{"formula": "interstitial H in amorphous In-Sn oxide (In:Sn = 5:1)", "case": "charge +1, as a hydroxyl whose O is bonded to In at 2.12 Å, In at 2.19 Å, In at 2.63 Å, with the next O 1.51 Å from H", "xc": "r²SCAN", "remark": "a learned potential made the glass; this method's wavenumbers just missed their lab check", "harmonic O-H stretch wavenumber [cm-1]": 2610, "O-H bond length [Å]": 1.021, "Bader charge of H [e]": 0.63}
{"formula": "H_i defect in amorphous In-Hf-Zn oxide, cation ratio In:Hf:Zn = 3:1:2", "case": "charge +1, as a hydroxyl whose O is bonded to In at 2.10 Å, In at 2.14 Å, with the next O 1.58 Å from H", "xc": "r²SCAN", "remark": "a learned potential made the glass; this method's wavenumbers just missed their lab check", "harmonic O-H stretch wavenumber [cm-1]": 2745, "O-H bond length [Å]": 1.014, "Bader charge of H [e]": 0.62}
{"formula": "H_i in a-In-Ge-O (In:Ge = 5:1)", "case": "charge -1, as a hydroxyl whose O is bonded to In at 2.21 Å, In at 2.29 Å, In at 2.35 Å, with the next O 2.47 Å from H", "xc": "r²SCAN", "remark": "a learned potential made the glass; this method's wavenumbers just missed their lab check", "harmonic O-H stretch wavenumber [cm-1]": 3636, "O-H bond length [Å]": 0.973, "Bader charge of H [e]": 0.58}
{"formula": "H_i in a-In-La-O (In:La = 5:1)", "case": "charge +1, as a hydroxyl whose O is bonded to In at 2.08 Å, La at 2.50 Å, In at 2.55 Å, with the next O 1.96 Å from H", "xc": "r²SCAN", "remark": "a learned potential made the glass; this method's wavenumbers just missed their lab check", "harmonic O-H stretch wavenumber [cm-1]": 3431, "O-H bond length [Å]": 0.980, "Bader charge of H [e]": 0.58}
{"formula": "H_i in a-In-Sb-O (In:Sb = 5:1)", "case": "charge +1, as a hydroxyl whose O is bonded to In at 2.18 Å, In at 2.19 Å, In at 2.40 Å, with the next O 1.57 Å from H", "xc": "r²SCAN", "remark": "a learned potential made the glass; this method's wavenumbers just missed their lab check", "harmonic O-H stretch wavenumber [cm-1]": 2841, "O-H bond length [Å]": 1.009, "Bader charge of H [e]": 0.62}
{"formula": "H_i defect in amorphous In-Al-Zn oxide, cation ratio In:Al:Zn = 3:1:2", "case": "charge -1, as a hydroxyl whose O is bonded to In at 2.13 Å, In at 2.14 Å, with the next O 1.72 Å from H", "xc": "r²SCAN", "remark": "a learned potential made the glass; this method's wavenumbers just missed their lab check", "harmonic O-H stretch wavenumber [cm-1]": 3249, "O-H bond length [Å]": 0.986, "Bader charge of H [e]": 0.61}
{"formula": "H_i in a-In-Al-O (In:Al = 2:1)", "case": "charge -1, as a hydroxyl whose O is bonded to Al at 1.93 Å, In at 2.15 Å, with the next O 1.76 Å from H", "xc": "r²SCAN", "remark": "a learned potential made the glass; this method's wavenumbers just missed their lab check", "harmonic O-H stretch wavenumber [cm-1]": 3235, "O-H bond length [Å]": 0.988, "Bader charge of H [e]": 0.61}
{"formula": "H_i in a-In-Mg-O (In:Mg = 5:1)", "case": "charge -1, as a hydroxyl whose O is bonded to In at 2.15 Å, In at 2.16 Å, In at 2.26 Å, with the next O 1.48 Å from H", "xc": "r²SCAN", "remark": "a learned potential made the glass; this method's wavenumbers just missed their lab check", "harmonic O-H stretch wavenumber [cm-1]": 2745, "O-H bond length [Å]": 1.010, "Bader charge of H [e]": 0.62}
{"formula": "H_i defect in amorphous In-Mg-Zn oxide, cation ratio In:Mg:Zn = 3:1:2", "case": "charge +1, as a hydroxyl whose O is bonded to Mg at 1.99 Å, In at 2.15 Å, with the next O 1.84 Å from H", "xc": "r²SCAN", "remark": "a learned potential made the glass; this method's wavenumbers just missed their lab check", "harmonic O-H stretch wavenumber [cm-1]": 3292, "O-H bond length [Å]": 0.986, "Bader charge of H [e]": 0.60}
{"formula": "interstitial H in amorphous In-Ga-Sn-Zn oxide (In:Ga:Sn:Zn = 2:1:1:2)", "case": "charge -1, as a hydroxyl whose O is bonded to Sn at 2.13 Å, In at 2.25 Å, In at 2.56 Å, with the next O 1.67 Å from H", "xc": "r²SCAN", "remark": "a learned potential made the glass; this method's wavenumbers just missed their lab check", "harmonic O-H stretch wavenumber [cm-1]": 2939, "O-H bond length [Å]": 1.004, "Bader charge of H [e]": 0.61}
{"formula": "H_i in a-In-Sc-O (In:Sc = 5:1)", "case": "charge +1, as a hydroxyl whose O is bonded to In at 2.14 Å, Sc at 2.20 Å, In at 2.42 Å, with the next O 2.0 Å from H", "xc": "r²SCAN", "remark": "a learned potential made the glass; this method's wavenumbers just missed their lab check", "harmonic O-H stretch wavenumber [cm-1]": 3414, "O-H bond length [Å]": 0.981, "Bader charge of H [e]": 0.59}